First-principles data

Q: What does r2SCAN give for the MgLa₂O₄(110) surface in Cmce, orthorhombic (thickness t = 5.0 Å)?
A: The ionization energy is 4.51 eV.

Task: estimate the TASK result for a freestanding sheet of SiC in R3m, rhombohedral (2-layer) (remark: doubtful).
Answer: ionization energy 4.93 eV
Experimentally, SiC (phase not stated) has an ionisation energy of 6.46 eV (p-type; sum of electron affinity and band gap).